{"compound": "4H-SiC", "space_group": "P63mc", "system": "Ni on Si's site, 4H polytype, charge -1, spin 3/2, on the hexagonal site of Si, about C3v symmetry, nucleus: C with 3 Si at 1.85 Å and 1 Ni at 1.98 Å, 1.98 Å from the atom with the most spin, mean of 3 alike", "method": "r2SCAN on HSE06 geometries", "Voronoi spin population of the atom [electrons]": 0.230}
{"compound": "Si", "system": "In_Si-Ga_Si associate, charge -1, spin 1/2, about C3v symmetry, nucleus: Si with 3 Si at 2.34 to 2.35 Å and 1 Ga at 2.37 Å, 2.37 Å from the atom with the most spin, mean of 3 alike", "method": "DD-PBE0 on HSE06 geometries", "Voronoi spin population of the atom [electrons]": 0.028}
{"compound": "beta-Si₃N₄", "system": "P_Si-C_Si associate, charge 0, spin 1/2, about C1 symmetry, nucleus: P with 4 N at 1.54 to 1.69 Å, part of the defect, 3.36 Å from the atom with the most spin", "method": "PBEsol on HSE06 geometries", "Voronoi spin population of the atom [electrons]": 0.006}
{"compound": "quartz (SiO₂)", "space_group": "P3₂21, trigonal", "system": "Cuᵢ-Al_Si associate, charge -1, spin 1/2, about C2 symmetry, nucleus: Si with 4 O at 1.65 to 1.72 Å and 1 Cu at 2.30 Å, 2.3 Å from the atom with the most spin", "method": "HSE06", "remark": "this charge is never the stable one", "Voronoi spin population of the atom [electrons]": 0.231, "local s-channel spin population (PAW-sphere projection) [electrons]": 0.036, "Np↑ − Np↓ in the atom's PAW sphere [electrons]": 0.058, "d contribution to the site's PAW-sphere spin magnetisation [electrons]": 0.024}
{"compound": "monoclinic HfO2", "space_group": "P21/c", "system": "interstitial Co, charge +2, spin 1/2, about Ci symmetry, nucleus: Co with 4 O at 1.87 to 1.89 Å and 2 Hf at 2.53 Å, part of the defect and with the most spin", "method": "HSE06", "Voronoi spin population of the atom [electrons]": 1.006, "local s-channel spin population (PAW-sphere projection) [electrons]": 0.027, "Np↑ − Np↓ in the atom's PAW sphere [electrons]": 0.009, "d contribution to the site's PAW-sphere spin magnetisation [electrons]": 0.955}